Calculated properties

According to HSE06 on r²SCAN geometries, an O atom (bonded to 2 Ga and 1 Zn at 1.84 to 1.98 Å) in a-InGaZnO (In:Ga:Zn = 1:3:2) (quenched sample no. 4, free of defects) (remark: such values missed their lab check; a learned potential made the glass) has a nuclear quadrupole coupling constant C_Q of ¹⁷O of 6.16 MHz.
According to r2SCAN, an O atom (bonded to 3 In and 1 Zn; 3.16 Å from the defect) at an O vacancy holding one H (charge +1; as H on metal; the missing O was bonded to 1 In and 2 Zn; nearest metals Zn at 2.0 Å, Zn at 2.2 Å, In at 2.5 Å, Zn at 3.0 Å and In at 3.1 Å) in amorphous In-Ga-Zn oxide (In:Ga:Zn = 2:1:3) (remark: such values missed their lab check; a learned potential made the glass) has a nuclear quadrupole coupling constant C_Q of ¹⁷O of 4.53 MHz and an EFG asymmetry parameter η of 0.53.
At the HSE06 on r²SCAN geometries level, an O atom (bonded to 3 In; 3.05 Å from the defect) at an O vacancy (charge 0; the missing O was bonded to 3 In; nearest metals In at 1.7 Å, In at 2.0 Å, In at 2.6 Å, In at 3.8 Å and In at 3.8 Å) in amorphous In2O3 (remark: such values missed their lab check; a learned potential made the glass; it may ionize in a larger cell) shows a nuclear quadrupole coupling constant C_Q of ¹⁷O of 6.13 MHz.
At the r2SCAN level, an O atom (bonded to 1 In and 3 Zn; 3.16 Å from the defect) at interstitial H (charge -1; as a hydroxyl; nearest metals Zn at 2.4 Å, Zn at 2.5 Å, Ga at 2.5 Å, Zn at 2.9 Å and Zn at 3.1 Å) in a-InGaZnO4 cooled at a rate of 270 × 10¹² K/s (remark: such values missed their lab check; a learned potential made the glass; metals trap two of the electrons, and in HSE06 such forms are almost never as stable as charge +1; the sign means little, as η is near 1) shows a nuclear quadrupole coupling constant C_Q of ¹⁷O of 1.39 MHz and an EFG asymmetry parameter η of 0.99.
According to LAK on r²SCAN geometries, an O atom (bonded to 2 In, 1 Ga and 1 Zn at 1.87 to 2.48 Å) in a-InGaZnO (In:Ga:Zn = 1:2:1) (quenched sample no. 1, free of defects) (remark: such values missed their lab check; a learned potential made the glass) has a nuclear quadrupole coupling constant C_Q of ¹⁷O of 3.12 MHz.
According to r2SCAN, an O atom (bonded to 3 Ga; 3.47 Å from the defect) at an O vacancy (charge +2; the missing O was bonded to 3 Ga; nearest metals Ga at 2.2 Å, Ga at 2.4 Å, Ga at 2.7 Å, Ga at 3.4 Å and Ga at 3.5 Å) in amorphous Ga2O3 (remark: such values missed their lab check; a learned potential made the glass) has a nuclear quadrupole coupling constant C_Q of ¹⁷O of 6.15 MHz and an EFG asymmetry parameter η of 0.13.
According to HSE06 on r²SCAN geometries, an O atom (bonded to 2 In and 2 Ga at 1.83 to 2.50 Å) in amorphous ternary oxide containing indium and gallium in a mole ratio of 2 to 1 (quenched sample no. 2, free of defects) (remark: such values missed their lab check; a learned potential made the glass) has a nuclear quadrupole coupling constant C_Q of ¹⁷O of -3.22 MHz.
At the r²SCAN with semicore states level, an O atom (bonded to 1 In and 3 Zn at 1.95 to 2.13 Å) in amorphous ternary oxide containing indium and zinc in a mole ratio of 1 to 2 (quenched sample no. 2, free of defects) (remark: such values missed their lab check; a learned potential made the glass) shows a nuclear quadrupole coupling constant C_Q of ¹⁷O of 1.84 MHz.
According to HSE06 on r²SCAN geometries, an O atom (bonded to 4 In; 3.37 Å from the defect) at an O vacancy holding one H (charge +1; as H on metal; the missing O was bonded to 3 In; nearest metals In at 2.0 Å, In at 2.0 Å, In at 2.2 Å, Ga at 3.5 Å and Zn at 3.7 Å) in a-InGaZnO (In:Ga:Zn = 3:1:2) (remark: such values missed their lab check; a learned potential made the glass) has a nuclear quadrupole coupling constant C_Q of ¹⁷O of 3.70 MHz.
At the HSE06 on r²SCAN geometries level, an O atom (bonded to 1 In, 1 Ga and 2 Zn at 1.89 to 2.17 Å) in a-InGaZnO (In:Ga:Zn = 1:1:4) (quenched sample no. 3, free of defects) (remark: such values missed their lab check; a learned potential made the glass) shows a nuclear quadrupole coupling constant C_Q of ¹⁷O of -2.94 MHz.
At the LAK on r²SCAN geometries level, an O atom (bonded to 2 In and 2 Zn; 3.89 Å from the defect) at interstitial H (charge -1; as H on metal; nearest metals In at 2.0 Å, In at 2.0 Å, In at 2.5 Å, In at 3.0 Å and Zn at 3.1 Å) in a-InGaZnO (In:Ga:Zn = 10:1:1) (remark: such values missed their lab check; a learned potential made the glass; usually not the lowest form at this charge) shows a nuclear quadrupole coupling constant C_Q of ¹⁷O of -1.65 MHz.
At the r²SCAN with semicore states level, an O atom (bonded to 4 In at 2.07 to 2.21 Å) in amorphous ternary oxide containing indium and gallium in a mole ratio of 3 to 1 (quenched sample no. 1, free of defects) (remark: such values missed their lab check; a learned potential made the glass) shows a nuclear quadrupole coupling constant C_Q of ¹⁷O of 1.96 MHz.
At the HSE06 on r²SCAN geometries level, an O atom (bonded to 2 In and 1 Ga; to 3 In and 1 Ga without the defect; 3.76 Å from the defect) at interstitial H (charge +1; as a hydroxyl; nearest metals Ga at 2.4 Å, In at 2.7 Å, Ga at 2.8 Å, In at 2.9 Å and In at 3.1 Å) in amorphous ternary oxide containing indium and gallium in a mole ratio of 1 to 1 (remark: such values missed their lab check; a learned potential made the glass; includes a lasting rearrangement of the glass) shows a nuclear quadrupole coupling constant C_Q of ¹⁷O of -3.15 MHz.
According to HSE06 on r²SCAN geometries, an O atom (bonded to 1 Ga and 3 Zn; 3.01 Å from the defect) at an O vacancy holding one H (charge +1; as H on metal; the missing O was bonded to 1 Ga and 2 Zn; nearest metals Ga at 1.9 Å, Zn at 2.0 Å, Zn at 2.3 Å, In at 3.0 Å and Ga at 3.4 Å) in amorphous In-Ga-Zn oxide (In:Ga:Zn = 5:1:3) (remark: such values missed their lab check; a learned potential made the glass) has a nuclear quadrupole coupling constant C_Q of ¹⁷O of -1.51 MHz.
According to r2SCAN, an O atom (bonded to 1 In and 2 Ga; 3.22 Å from the defect) at interstitial H (charge +1; as a hydroxyl; nearest metals Ga at 2.3 Å, Zn at 2.5 Å, Ga at 2.5 Å, Ga at 2.5 Å and Zn at 2.8 Å) in a-InGaZnO (In:Ga:Zn = 1:4:1) (remark: such values missed their lab check; a learned potential made the glass; the sign means little, as η is near 1) has a nuclear quadrupole coupling constant C_Q of ¹⁷O of 4.60 MHz and an EFG asymmetry parameter η of 0.92.
According to LAK on r²SCAN geometries, an O atom (bonded to 3 Zn; 2.55 Å from the defect) at an O vacancy (charge 0; the missing O was bonded to 1 Ga and 3 Zn; nearest metals Zn at 1.5 Å, Ga at 1.7 Å, Zn at 2.0 Å, Zn at 3.1 Å and Zn at 3.2 Å) in amorphous ternary oxide containing gallium and zinc in a mole ratio of 1 to 2 (remark: such values missed their lab check; a learned potential made the glass) has a nuclear quadrupole coupling constant C_Q of ¹⁷O of 4.67 MHz.